Computed values

O grain boundary diffusion along the Σ9 (221)[1-10] symmetric tilt boundary in fcc Rh by RPBE (remark: the same calculation in r2SCAN missed its lab check) -> E_seg relative to the most stable bulk Rh site (negative = bound) -0.96 eV